Computed values

Within r2SCAN, Ag2NaTa3O9 (P-3m1) is found to have a directional harmonic mean hole mass ⟨1/m_h*⟩⁻¹ of 1.753 mₑ.

Within r2SCAN, TiGeO4 (I-4m2) (+2.4% biaxial strain in the (001) plane) is found to have a directional harmonic mean hole mass ⟨1/m_h*⟩⁻¹ of 1.774 mₑ.

K4SiGeP4 (I222) was studied in LDA, where its directional harmonic mean hole mass ⟨1/m_h*⟩⁻¹ equals 0.820 mₑ.

Within r2SCAN, BaSrBi2O2Se3 (Cm) (remark: doubtful) is found to have a directional harmonic mean hole mass ⟨1/m_h*⟩⁻¹ of 0.550 mₑ.

Be2CdZn2Te5 (R3m) was studied in PBEsol, where its directional harmonic mean hole mass ⟨1/m_h*⟩⁻¹ equals 0.323 mₑ.

Al2SiS (I-42d) was studied in WC, where its directional harmonic mean hole mass ⟨1/m_h*⟩⁻¹ equals 0.585 mₑ.

BeAg2I3Br (Cm) was studied in PBEsol, where its directional harmonic mean hole mass ⟨1/m_h*⟩⁻¹ equals 0.629 mₑ, its G_VRH equals 6.37 GPa, its Hill Young's modulus E_H equals 17.07 GPa, its max. Γ phonon freq. (computed cell) equals 479.2 cm⁻¹, its mixing enthalpy with respect to I-42m BeAg2I4 and I-42m BeAg2Br4 equals 0.586 meV atom⁻¹ and its ν_VRH equals 0.339.

BeMg3SeTe3 (P3m1) was studied in AK13, where its directional harmonic mean hole mass ⟨1/m_h*⟩⁻¹ equals 0.679 mₑ.

Within PBEsol, ZnIn2SeS3 (Cm) is found to have a directional harmonic mean hole mass ⟨1/m_h*⟩⁻¹ of 0.352 mₑ, a G_VRH of 20.03 GPa, a Hill Young's modulus E_H of 50.82 GPa, a ν_VRH of 0.269 and a polycrystalline longitudinal elastic wave velocity v_l of 3.717 km s⁻¹.

Within SCAN+rVV10, Cs3RbN6Cl2 (P4) (remark: doubtful) is found to have a directional harmonic mean hole mass ⟨1/m_h*⟩⁻¹ of 2.532 mₑ.

Within r2SCAN, NaNCO (R3m) (external pressure of 5 GPa) is found to have a directional harmonic mean hole mass ⟨1/m_h*⟩⁻¹ of 1.960 mₑ.

Within WC, LaPbO2Br (I4mm) is found to have a directional harmonic mean hole mass ⟨1/m_h*⟩⁻¹ of 2.679 mₑ.

Within r²SCAN+D3(BJ), Tl3Ga3SeS2Te3 (P1) is found to have a directional harmonic mean hole mass ⟨1/m_h*⟩⁻¹ of 0.239 mₑ, a G_VRH of 10.69 GPa, a Hill Young's modulus E_H of 26.77 GPa and a ν_VRH of 0.252.

GaAl5PAs5 (P3m1) was studied in PBEsol, where its directional harmonic mean hole mass ⟨1/m_h*⟩⁻¹ equals 0.254 mₑ, its G_VRH equals 39.89 GPa, its Hill Young's modulus E_H equals 101.5 GPa, its stiffness matrix element C11 equals 133.0 GPa and its stiffness matrix element C12 equals 51.19 GPa.

RbAsTe2 (R3m) was studied in PBEsol, where its directional harmonic mean hole mass ⟨1/m_h*⟩⁻¹ equals 0.771 mₑ, its G_VRH equals 17.62 GPa, its Hill Young's modulus E_H equals 44.67 GPa, its stiffness matrix element C11 equals 54.42 GPa and its stiffness matrix element C12 equals 19.93 GPa.

Within OFR2, CuAuV2O6 (R3) (remark: doubtful: it relaxed to a cell whose proportions differ from the given one's by over 8%) is found to have a directional harmonic mean hole mass ⟨1/m_h*⟩⁻¹ of 2.024 mₑ and a mixing enthalpy with respect to R-3 CuVO3 and R-3 AuVO3 of 39.27 meV atom⁻¹.

Within r2SCAN, Cd2HgZnS4 (Pmm2) (remark: doubtful) is found to have a directional harmonic mean hole mass ⟨1/m_h*⟩⁻¹ of 0.339 mₑ.

Ca6STeSe4 (C2/m) was studied in r2SCAN, where its directional harmonic mean hole mass ⟨1/m_h*⟩⁻¹ equals 0.467 mₑ.

Within LDA, InGaSe2 (Pmn21) is found to have a directional harmonic mean hole mass ⟨1/m_h*⟩⁻¹ of 0.302 mₑ.

SrCa2P2 (P-3m1) was studied in LDA, where its directional harmonic mean hole mass ⟨1/m_h*⟩⁻¹ equals 0.689 mₑ, its G_VRH equals 24.92 GPa, its Hill Young's modulus E_H equals 63.52 GPa, its stiffness matrix element C11 equals 85.40 GPa and its stiffness matrix element C12 equals 39.25 GPa.

PtTeO4 (I-4) was studied in TM (remark: doubtful), where its directional harmonic mean hole mass ⟨1/m_h*⟩⁻¹ equals 2.828 mₑ.

Within PBEsol, BeAgVO4 (I-4) (remark: doubtful) is found to have a directional harmonic mean hole mass ⟨1/m_h*⟩⁻¹ of 2.332 mₑ.

Within PBEsol, Rb2NaLiBr4 (P4mm) is found to have a directional harmonic mean hole mass ⟨1/m_h*⟩⁻¹ of 0.928 mₑ and a max. Γ phonon freq. (computed cell) of 330.9 cm⁻¹.

MgMn2Se2Te (Imm2) was studied in r²SCAN+rVV10 (remark: not the ground state), where its directional harmonic mean hole mass ⟨1/m_h*⟩⁻¹ equals 0.337 mₑ and its largest local spin magnetic moment μ_spin equals 4.508 μ_B.